We ran PET-OMAD-S+D3(BJ) (machine-learned potential) on SnInBiSe (space group No. 156) and found that its c44 is 14.48 GPa and its Poisson's ratio (Voigt–Reuss–Hill average) is 0.351. When Ca2AlTaO6 (space group Fm-3m) is calculated with SG4, the c44 is 103.7 GPa, the Poisson's ratio (Voigt–Reuss–Hill average) is 0.256, the v_L (polycrystal) is 7.684 km/s, the transverse wave speed c_T in a polycrystalline solid is 4.404 km/s and the Debye temperature Θ_D from the average sound velocity is 649.7 K. We ran PET-OMat-S (machine-learned potential) on TiCu5Sb (space group P4/mmm) and found that its c44 is 29.38 GPa, its Poisson's ratio (Voigt–Reuss–Hill average) is 0.399, its v_L (polycrystal) is 4.189 km/s, its transverse wave speed c_T in a polycrystalline solid is 1.718 km/s and its Debye temperature Θ_D from the average sound velocity is 232.9 K. We ran PBEsol on AgCd2InSe4 (space group No. 121) and found that its c44 is 21.40 GPa, its Poisson's ratio (Voigt–Reuss–Hill average) is 0.372, its v_L (polycrystal) is 3.567 km/s, its transverse wave speed c_T in a polycrystalline solid is 1.612 km/s and its Debye temperature Θ_D from the average sound velocity is 178.9 K. When IrRh2Pt (space group No. 119) is calculated with SevenNet-l3i5 (machine-learned potential), the c44 is 139.8 GPa, the Poisson's ratio (Voigt–Reuss–Hill average) is 0.348, the v_L (polycrystal) is 5.037 km/s, the transverse wave speed c_T in a polycrystalline solid is 2.433 km/s and the Debye temperature Θ_D from the average sound velocity is 332.4 K. When InAl2PAs2 (space group No. 119) is calculated with PET-MAD-S 1.6 (machine-learned potential), the c44 is 48.04 GPa, the Poisson's ratio (Voigt–Reuss–Hill average) is 0.267, the empirically predicted hardness H_V is 5.576 GPa, the v_L (polycrystal) is 5.340 km/s, the transverse wave speed c_T in a polycrystalline solid is 3.012 km/s and the Debye temperature Θ_D from the average sound velocity is 346.9 K. When K2H6SiO6 (space group R-3) is calculated with MACE-MPA-0 (machine-learned potential), the c44 is 16.28 GPa, the Poisson's ratio (Voigt–Reuss–Hill average) is 0.362, the v_L (polycrystal) is 4.571 km/s, the transverse wave speed c_T in a polycrystalline solid is 2.124 km/s and the Debye temperature Θ_D from the average sound velocity is 328.4 K. We ran PBEsol on HfZrGe2As2 (space group No. 99) and found that its c44 is 55.36 GPa, its direction-averaged Drude plasma frequency is 5.128 eV, its ab-plane unscreened plasma frequency is 6.010 eV, its intraband plasma energy for polarisation parallel to the c axis is 2.577 eV, its orientationally averaged ρλ figure of merit is 14.98 10⁻¹⁶ Ω m² and its basal-plane ρλ is 11.11 10⁻¹⁶ Ω m². We ran PET-MAD-S 1.6 (machine-learned potential) on SrAg4P2 (space group No. 166) and found that its c44 is 19.23 GPa, its Poisson's ratio (Voigt–Reuss–Hill average) is 0.348, its v_L (polycrystal) is 3.679 km/s, its transverse wave speed c_T in a polycrystalline solid is 1.775 km/s and its Debye temperature Θ_D from the average sound velocity is 218.5 K. When ScSbS (space group No. 129) is calculated with SevenNet-0 (machine-learned potential), the c44 is 11.48 GPa, the Poisson's ratio (Voigt–Reuss–Hill average) is 0.349, the v_L (polycrystal) is 4.276 km/s, the transverse wave speed c_T in a polycrystalline solid is 2.061 km/s and the Debye temperature Θ_D from the average sound velocity is 242.3 K. We ran MACE-MPA-0 (machine-learned potential) on YZr2Ni2 (space group No. 139) (remark: doubtful: it relaxed to a cell whose proportions differ from the given one's by over 8%) and found that its c44 is 28.50 GPa, its Poisson's ratio (Voigt–Reuss–Hill average) is 0.391, its v_L (polycrystal) is 4.365 km/s, its transverse wave speed c_T in a polycrystalline solid is 1.847 km/s and its Debye temperature Θ_D from the average sound velocity is 227.9 K. When In4AlAs4Sb (space group No. 160) is calculated with PET-MAD-S 1.6 (machine-learned potential), the c44 is 21.15 GPa, the Poisson's ratio (Voigt–Reuss–Hill average) is 0.304, the empirically predicted hardness H_V is 3.664 GPa, the v_L (polycrystal) is 4.048 km/s, the transverse wave speed c_T in a polycrystalline solid is 2.146 km/s and the Debye temperature Θ_D from the average sound velocity is 233.5 K. We ran PET-OMat-S (machine-learned potential) on PbGe5Si2 (space group No. 156) and found that its c44 is 27.33 GPa, its Poisson's ratio (Voigt–Reuss–Hill average) is 0.265, its v_L (polycrystal) is 4.217 km/s, its transverse wave speed c_T in a polycrystalline solid is 2.385 km/s and its Debye temperature Θ_D from the average sound velocity is 270.1 K. When Y3Mg2In (space group P4/mmm) is calculated with PET-OMAD-S (machine-learned potential), the c44 is 42.76 GPa, the Poisson's ratio (Voigt–Reuss–Hill average) is 0.307, the v_L (polycrystal) is 4.018 km/s, the transverse wave speed c_T in a polycrystalline solid is 2.122 km/s and the Debye temperature Θ_D from the average sound velocity is 238.0 K. When HgZn3S2Te2 (space group No. 156) is calculated with SG4, the c44 is 13.40 GPa, the Poisson's ratio (Voigt–Reuss–Hill average) is 0.354, the v_L (polycrystal) is 3.605 km/s, the transverse wave speed c_T in a polycrystalline solid is 1.712 km/s and the Debye temperature Θ_D from the average sound velocity is 196.6 K. We ran PBEsol on stannite Cu2HgSiTe4 (space group I-42m) and found that its c44 is 31.43 GPa, its Poisson's ratio (Voigt–Reuss–Hill average) is 0.324, its v_L (polycrystal) is 3.624 km/s, its transverse wave speed c_T in a polycrystalline solid is 1.851 km/s and its Debye temperature Θ_D from the average sound velocity is 204.8 K. When Sr2LaTaSe6 (space group No. 148) is calculated with PET-OMat-S (machine-learned potential), the c44 is 23.46 GPa, the Poisson's ratio (Voigt–Reuss–Hill average) is 0.322, the v_L (polycrystal) is 3.730 km/s, the transverse wave speed c_T in a polycrystalline solid is 1.911 km/s and the Debye temperature Θ_D from the average sound velocity is 204.0 K. We ran Stillinger-Weber (force field) on HgZn4SSe4 (space group No. 119) and found that its c44 is 31.23 GPa, its Poisson's ratio (Voigt–Reuss–Hill average) is 0.323, its v_L (polycrystal) is 4.175 km/s, its transverse wave speed c_T in a polycrystalline solid is 2.135 km/s and its Debye temperature Θ_D from the average sound velocity is 249.7 K. When Ba2ZnAgN (space group No. 123) is calculated with SevenNet-0 (machine-learned potential), the c44 is 18.58 GPa, the Poisson's ratio (Voigt–Reuss–Hill average) is 0.308, the v_L (polycrystal) is 3.342 km/s, the transverse wave speed c_T in a polycrystalline solid is 1.759 km/s and the Debye temperature Θ_D from the average sound velocity is 195.7 K. When Ti3Zr3Au2 (space group No. 155) is calculated with PET-MAD-S 1.6 (machine-learned potential), the c44 is 61.69 GPa, the Poisson's ratio (Voigt–Reuss–Hill average) is 0.299, the v_L (polycrystal) is 4.644 km/s, the transverse wave speed c_T in a polycrystalline solid is 2.487 km/s and the Debye temperature Θ_D from the average sound velocity is 310.9 K. When GaAl2BAs4 (space group No. 156) is calculated with GFN1-xTB (tight binding), the c44 is 25.61 GPa, the Poisson's ratio (Voigt–Reuss–Hill average) is 0.320, the empirically predicted hardness H_V is 4.898 GPa, the v_L (polycrystal) is 5.225 km/s, the transverse wave speed c_T in a polycrystalline solid is 2.686 km/s and the Debye temperature Θ_D from the average sound velocity is 329.7 K. We ran PBEsol on BaLaCu4 (space group P6/mmm) and found that its c44 is 18.38 GPa, its direction-averaged Drude plasma frequency is 4.018 eV, its ab-plane unscreened plasma frequency is 4.565 eV, its intraband plasma energy for polarisation parallel to the c axis is 2.599 eV, its orientationally averaged ρλ figure of merit is 16.33 10⁻¹⁶ Ω m² and its basal-plane ρλ is 13.41 10⁻¹⁶ Ω m². When NaGaGeS4 (space group I-4) is calculated with PET-OMAD-S (machine-learned potential), the c44 is 11.31 GPa, the Poisson's ratio (Voigt–Reuss–Hill average) is 0.330, the v_L (polycrystal) is 3.523 km/s, the transverse wave speed c_T in a polycrystalline solid is 1.777 km/s and the Debye temperature Θ_D from the average sound velocity is 205.8 K. When BaRhSnGe2 (space group No. 107) is calculated with MACE-MPA-0 (machine-learned potential), the c44 is 30.84 GPa, the Poisson's ratio (Voigt–Reuss–Hill average) is 0.313, the v_L (polycrystal) is 3.966 km/s, the transverse wave speed c_T in a polycrystalline solid is 2.070 km/s and the Debye temperature Θ_D from the average sound velocity is 240.1 K. When Li4SrAs2 (space group No. 166) is calculated with PET-OMat-S (machine-learned potential), the c44 is 26.24 GPa, the Poisson's ratio (Voigt–Reuss–Hill average) is 0.157, the v_L (polycrystal) is 5.001 km/s, the transverse wave speed c_T in a polycrystalline solid is 3.191 km/s and the Debye temperature Θ_D from the average sound velocity is 388.7 K. When Ti3W3Au2 (space group No. 155) is calculated with PET-MAD-S 1.6 (machine-learned potential), the c44 is 101.4 GPa, the Poisson's ratio (Voigt–Reuss–Hill average) is 0.298, the v_L (polycrystal) is 4.760 km/s, the transverse wave speed c_T in a polycrystalline solid is 2.551 km/s and the Debye temperature Θ_D from the average sound velocity is 335.9 K. When TiNbAu (space group No. 129) is calculated with SevenNet-0 (machine-learned potential), the c44 is 30.19 GPa, the Poisson's ratio (Voigt–Reuss–Hill average) is 0.426, the v_L (polycrystal) is 4.142 km/s, the transverse wave speed c_T in a polycrystalline solid is 1.491 km/s and the Debye temperature Θ_D from the average sound velocity is 193.9 K. When In2AsSb (space group P3m1) is calculated with PBEsol, the c44 is 18.03 GPa, the Poisson's ratio (Voigt–Reuss–Hill average) is 0.303, the empirically predicted hardness H_V is 3.263 GPa, the v_L (polycrystal) is 3.686 km/s, the transverse wave speed c_T in a polycrystalline solid is 1.958 km/s and the Debye temperature Θ_D from the average sound velocity is 206.5 K. When potassium hexafluororuthenate(V) (space group No. 148) is calculated with PBEsol, the c44 is 4.59 GPa, the largest atomic spin magnetic moment is 1.726 Bohr magnetons, the Poisson's ratio (Voigt–Reuss–Hill average) is -0.035, the v_L (polycrystal) is 1.384 km/s, the transverse wave speed c_T in a polycrystalline solid is 0.995 km/s and the Debye temperature Θ_D from the average sound velocity is 116.3 K. We ran PET-MAD-S 1.6 (machine-learned potential) on LiYTe2 (space group P4/mmm) and found that its c44 is 19.73 GPa, its Poisson's ratio (Voigt–Reuss–Hill average) is 0.243, its v_L (polycrystal) is 4.012 km/s, its transverse wave speed c_T in a polycrystalline solid is 2.336 km/s and its Debye temperature Θ_D from the average sound velocity is 251.7 K. When GaAl6As5P2 (space group No. 160) is calculated with PET-MAD-S 1.6 (machine-learned potential), the c44 is 36.54 GPa, the Poisson's ratio (Voigt–Reuss–Hill average) is 0.254, the empirically predicted hardness H_V is 6.292 GPa, the v_L (polycrystal) is 5.948 km/s, the transverse wave speed c_T in a polycrystalline solid is 3.416 km/s and the Debye temperature Θ_D from the average sound velocity is 401.9 K. We ran SevenNet-0 (machine-learned potential) on ScPt2Cu (space group I4/mmm) and found that its c44 is 37.62 GPa, its Poisson's ratio (Voigt–Reuss–Hill average) is 0.390, its v_L (polycrystal) is 4.100 km/s, its transverse wave speed c_T in a polycrystalline solid is 1.740 km/s and its Debye temperature Θ_D from the average sound velocity is 234.9 K.